DFT results

Within transition-state theory on rev-vdW-DF2//r²SCAN+rVV10, the reaction WCl5 → WCl4* + Cl* at a full inhibitor layer of bis(dimethylamino)dimethylsilane (bound by SiMe2(NMe2)2 → SiC4H12N* + C2H6N*; 1.3 per nm²), less one molecule per cell, on W(110) (clean surface) (1.48 nm² cell, gas at 10 Pa) (remark: not checked against measurements; from a constrained structure, not a true saddle; other bonds change too; with estimated vibrations) is found to have a log10(k_−1/s⁻¹) for the reverse step at 400 °C of 5.4.
Within transition-state theory on ωB97M-V//r²SCAN+rVV10, the reaction [C4H10O3P]H* + Hf(NMe2)4 → [C4H10O3P]Hf(NMe2)3* + HNMe2 (Hf(NMe2)4 = tetrakis(dimethylamido)hafnium) at a full inhibitor layer of butylphosphonic acid (bound by BuPO3H2 + OH* → PC4H10O3* + H2O; 4.5 per nm²), less one molecule per cell, on hydroxylated (-111) surface of monoclinic ZrO₂, with 4.5 bridging OH groups per nm² (1.33 nm² cell, gas at 10 Pa) (remark: not checked against measurements; a chelated product may be lower; from a constrained structure, not a true saddle; the reference layer relaxed to a lower form; the top may be a constrained point on the way into the layer; with estimated vibrations) is found to have a log10(k_−1/s⁻¹) for the reverse step at 250 °C of -0.4.
Within transition-state theory on optB88-vdW//r²SCAN+rVV10, the reaction Hf(NMe2)4 → C8H23HfN4* + H* (by C-H scission; Hf(NMe2)4 = tetrakis(dimethylamido)hafnium) at a full inhibitor layer of isopropanol (bound by iPrOH → C3H7O* + ½ H2; 3.8 per nm²), less one molecule per cell, on bare Ru(0001) (1.57 nm² cell, gas at 10 Pa) (remark: not checked against measurements; no path to this product was searched; the inhibitors move aside, over an unknown barrier; with estimated vibrations) is found to have a log10(k_−1/s⁻¹) for the reverse step at 250 °C of 7.4.
Within transition-state theory on rev-vdW-DF2//r²SCAN+rVV10, the reaction [C4H9S]* + TaCl5 → Cl* + [C4H9S]TaCl4* at a full inhibitor layer of butanethiol (bound by BuSH → C4H9S* + ½ H2; 5.9 per nm²), less one molecule per cell, on bare Mo(110) (1.54 nm² cell, gas at 10 Pa) (remark: not checked against measurements; from a constrained structure, not a true saddle; other bonds change too; the top may be a constrained point on the way into the layer; with estimated vibrations) is found to have a log10(k_−1/s⁻¹) for the reverse step at 400 °C of -5.6.
Within transition-state theory on HSE06-D3(BJ)//r²SCAN+rVV10, the reaction OH* + Hacac → acac* + H2O (Hacac = acetylacetone (enol)) on a-Al₂O₃ slab with 7.2 surface OH per nm² (1.11 nm² cell, gas at 10 Pa) (remark: r2SCAN+rVV10 missed its lab check on sticking probabilities; one patch of a glass that a learned potential made; other bonds change too; the slab has a lower form) is found to have a log10(k_−1/s⁻¹) for the reverse step at 250 °C of 10.3.
Within transition-state theory on optB88-vdW//r²SCAN+rVV10, the reaction Hf(NMe2)4 → C8H23HfN4* + H* (by C-H scission; Hf(NMe2)4 = tetrakis(dimethylamido)hafnium) at a full inhibitor layer of bis(dimethylamino)dimethylsilane (bound by SiMe2(NMe2)2 → SiC4H12N* + C2H6N*; 1.3 per nm²) on bare C54-TiSi2(001) (1.57 nm² cell, gas at 10 Pa) (remark: not checked against measurements; a product has no bond to the surface, and might desorb; the slab has a lower form; with estimated vibrations) is found to have a log10(k_−1/s⁻¹) for the reverse step at 250 °C of 10.3.
The reaction MoCl5 → MoCl4* + Cl* at a full inhibitor layer of trimethoxy(propyl)silane (bound by Si(nPr)(OMe)3 → SiC6H15O3* + ½ H2; 1.8 per nm²) on bare Pt(111) (1.67 nm² cell, gas at 10 Pa) was studied in transition-state theory on optB88-vdW//r²SCAN+rVV10 (remark: not checked against measurements; from a constrained structure, not a true saddle; its electronic state is in doubt; the inhibitors move aside, over an unknown barrier; the rate leaves out the wait in a deeper state, so may be far too fast; the top may be a constrained point on the way into the layer; with estimated vibrations), where its log10(k_−1/s⁻¹) for the reverse step at 400 °C equals 6.8.
Within transition-state theory on rev-vdW-DF2//r²SCAN+rVV10, the reaction RuO4 → RuO4* (between the inhibitors) at a full inhibitor layer of benzotriazole (bound by benzotriazole → C6H4N3* + ½ H2; 4.7 per nm²), less one molecule per cell, on bare Cu(111) (1.48 nm² cell, gas at 10 Pa) (remark: not checked against measurements; from a constrained structure, not a true saddle; the inhibitors move aside, over an unknown barrier; the top may be a constrained point on the way into the layer; with estimated vibrations) is found to have a log10(k_−1/s⁻¹) for the reverse step at 250 °C of -4.4 and a log10 of the reactive uptake coefficient at 250 °C of -2.5.
Within transition-state theory on rev-vdW-DF2//r²SCAN+rVV10, the reaction Hf(NMe2)4 → C8H23HfN4* + H* (by C-H scission; Hf(NMe2)4 = tetrakis(dimethylamido)hafnium) at a full inhibitor layer of 3-hexyne (bound by hexyne → C6H9* + ½ H2; 3.4 per nm²) on Co(0001) (clean surface) (1.47 nm² cell, gas at 10 Pa) (remark: not checked against measurements; a higher saddle may lie on the way; a product has no bond to the surface, and might desorb; with estimated vibrations) is found to have a log10(k_−1/s⁻¹) for the reverse step at 250 °C of 2.5.
Within transition-state theory on r²SCAN+rVV10, the reaction O-H* + Hf(NMe2)4 → O-Hf(NMe2)3* + HNMe2 (Hf(NMe2)4 = tetrakis(dimethylamido)hafnium) at a full inhibitor layer of methanethiol (bound by MeSH + OH* → CH3S* + H2O; 3.3 per nm²) on a-HfO₂ slab with 6.7 surface OH per nm² (1.19 nm² cell, gas at 10 Pa) (remark: not checked against measurements; from a constrained structure, not a true saddle; one patch of a glass that a learned potential made; with estimated vibrations) is found to have a log10(k_−1/s⁻¹) for the reverse step at 250 °C of 12.0 and a log10 of the reactive uptake coefficient at 250 °C of 0.0.
The reaction N-H* + Ru(tmm)(CO)3 → N-Ru(CO)3(tmm·H)* (Ru(tmm)(CO)3 = tricarbonyl(trimethylenemethane)ruthenium) at a full inhibitor layer of butylamine (bound by BuNH2 → C4H11N*; 1.7 per nm²) on amorphous Si3N4 with 4.3 NH2 and 4.3 NH per nm² (1.16 nm² cell, gas at 10 Pa) was studied in transition-state theory on r²SCAN+rVV10 (remark: not checked against measurements; a higher saddle may lie on the way; an unconfirmed saddle; its edge-sharing tetrahedra may be unusually reactive; one patch of a glass that a learned potential made; other bonds change too; the slab has a lower form; with estimated vibrations), where its log10(k_−1/s⁻¹) for the reverse step at 250 °C equals -1.3.
Within transition-state theory on r²SCAN+rVV10, the reaction O-H* + MoF6 → O-MoF5* + HF on 4H-SiC(0001) slab with every top-layer silicon atom terminated by one OH group (0.98 nm² cell, gas at 10 Pa) (remark: this method missed its lab check on sticking probabilities; a higher saddle may lie on the way; on the hexagonally stacked one of this polytype's two terraces) is found to have a log10(k_−1/s⁻¹) for the reverse step at 250 °C of 8.8 and a log10 of the reactive uptake coefficient at 250 °C of -4.2.